Calculated properties

monoclinic InN8Sc3Y4 (P2/m, monoclinic) / DFT (r2SCAN) (remark: doubtful: it includes the strain energy of another functional's geometry) / formation energy -1.79 eV/atom